DFT results

the reaction cyclo[CH(CH2CH3)CH2CH2CH2CH2CH2]* → cyclo[C(CH2CH3)CH2CH2CH2CH2CH2]* + H* on Ru(10-11) by rev-vdW-DF2 => transition-state C–H bond length for the bond being broken 1.58 Å, magnitude of the TS imaginary frequency with the slab atoms held fixed 898 cm⁻¹, net Bader charge of the adsorbate at the transition state -0.12 e, zero-point vibrational energy correction to the forward reaction barrier -0.16 eV
CH2CH_ads → C2H2_ads + H_ads step on the Ru/Si-terminated surface of CsCl-type RuSi(110) by rev-vdW-DF2 => transition-state C–H bond length for the bond being broken 1.63 Å, magnitude of the TS imaginary frequency with the slab atoms held fixed 626 cm⁻¹, net Bader charge of the adsorbate at the transition state -0.98 e, zero-point vibrational energy correction to the forward reaction barrier -0.11 eV